{"compound": "tetragonal Ca₅Ni₂Sb", "space_group": "I4/mcm", "method": "r2SCAN", "formation energy from the elements [eV per atom]": -0.41}
{"compound": "cubic Nb₃Be₃C", "space_group": "Fd3̄m", "method": "r2SCAN", "formation energy from the elements [eV per atom]": -0.27}
{"compound": "CdThMo3O12", "space_group": "P63/m", "method": "r2SCAN", "formation energy from the elements [eV per atom]": -2.43}
{"compound": "Zr2CdN", "space_group": "P63/mmc", "system": "no spin", "method": "r2SCAN", "formation energy from the elements [eV per atom]": -1.07}
{"compound": "rhombohedral zinc hexafluorostannate (ZnSnF₆)", "space_group": "R3̄", "method": "r2SCAN", "formation energy from the elements [eV per atom]": -2.69}
{"compound": "Mg7ZnV8O16", "space_group": "P-1", "method": "HSE06", "formation energy from the elements [eV per atom]": -2.56}
{"compound": "CdZn4S5", "space_group": "Cmc21", "method": "r2SCAN", "formation energy from the elements [eV per atom]": -0.94}
{"compound": "Ti3CrCo2", "space_group": "Cmmm", "system": "no spin", "method": "r2SCAN", "formation energy from the elements [eV per atom]": -0.18}
{"compound": "orthorhombic VCrC", "space_group": "P2₁2₁2", "method": "r2SCAN", "formation energy from the elements [eV per atom]": -0.28}
{"compound": "CoPd3Si8", "space_group": "Pm-3m", "method": "r2SCAN", "formation energy from the elements [eV per atom]": -0.22}
{"compound": "Pb15Tm8ZnSb8O48", "space_group": "P1", "method": "r²SCANh", "formation energy from the elements [eV per atom]": -2.09}
{"compound": "orthorhombic silver tantalate", "method": "HSE06", "formation energy from the elements [eV per atom]": -2.09}
{"compound": "magnesite (magnesium carbonate)", "space_group": "R3̄c", "method": "r²SCAN+U", "formation energy from the elements [eV per atom]": -2.30, "experiment": "formation enthalpy = -1096 kJ/mol (trigonal)"}
{"compound": "Fe3Co2", "space_group": "R-3m", "method": "r2SCAN", "formation energy from the elements [eV per atom]": -0.16}
{"compound": "tetragonal TiNi₁₅Al₄", "space_group": "P4/mmm", "method": "r2SCAN", "formation energy from the elements [eV per atom]": -0.44}
{"compound": "PrCu4Ag", "space_group": "F-43m", "method": "r2SCAN", "formation energy from the elements [eV per atom]": -0.16}
{"compound": "monoclinic Ba₁₅CaHf₁₆O₄₈", "space_group": "Cm", "method": "r²SCAN0", "formation energy from the elements [eV per atom]": -3.69}
{"compound": "trigonal Ti₆CO₂", "space_group": "P3̄1m", "method": "r2SCAN", "formation energy from the elements [eV per atom]": -1.58}
{"compound": "orthorhombic Y₂Ni₂In", "space_group": "Cmmm", "method": "r²SCAN+rVV10", "formation energy from the elements [eV per atom]": -0.53}
{"compound": "orthorhombic Y₆Ni₂Cu", "space_group": "Immm", "method": "PBEsol", "formation energy from the elements [eV per atom]": -0.23}
{"compound": "tetragonal BeAl₂SiN₄", "space_group": "I4̄2m", "method": "HSE06", "formation energy from the elements [eV per atom]": -1.36}
{"compound": "hexagonal Ti₃Ni₁₂Ga", "space_group": "P6̄m2", "method": "r2SCAN", "formation energy from the elements [eV per atom]": -0.41}
{"compound": "orthorhombic Co₂TaTe₂", "space_group": "Pnma", "method": "r²SCAN+rVV10", "formation energy from the elements [eV per atom]": -0.26}
{"compound": "Mn4Fe2Ga3", "space_group": "I4/mmm", "method": "r2SCAN", "formation energy from the elements [eV per atom]": -0.10}
{"compound": "NiTe", "space_group": "R-3m", "method": "r²SCAN+rVV10", "formation energy from the elements [eV per atom]": -0.17, "experiment": "NiTe (NiAs type, P63/mmc): formation enthalpy = -37.6 kJ/mol (298 K)"}
{"compound": "ZnSnAs2", "space_group": "R3m", "method": "r²SCAN+rVV10", "formation energy from the elements [eV per atom]": -0.21, "experiment": "ZnSnAs2 (I-42d): formation enthalpy = -58.6 kJ/mol"}
{"compound": "orthorhombic CaRh₂Sn₄", "space_group": "Pnma", "method": "r2SCAN", "formation energy from the elements [eV per atom]": -0.58}
{"compound": "trigonal BiSb₂Te₃", "space_group": "P3̄m1", "method": "r²SCAN+D4", "formation energy from the elements [eV per atom]": -0.16}
{"compound": "tetragonal Ni₅Pd₃", "space_group": "P4/mmm", "method": "r2SCAN", "formation energy from the elements [eV per atom]": 0.04}
{"compound": "hexagonal Zr₅Sb₃S", "space_group": "P6₃/mcm", "method": "r2SCAN", "formation energy from the elements [eV per atom]": -1.06}
{"compound": "Ag18MnN6Se5O18", "space_group": "P1", "method": "r2SCAN", "formation energy from the elements [eV per atom]": -0.14}
{"compound": "tetragonal calcium tungstate (CaWO₄)", "space_group": "I4₁/a", "method": "r²SCAN+rVV10", "formation energy from the elements [eV per atom]": -2.92, "experiment": "formation enthalpy = -1645.2 kJ/mol (single crystal, 298 K)"}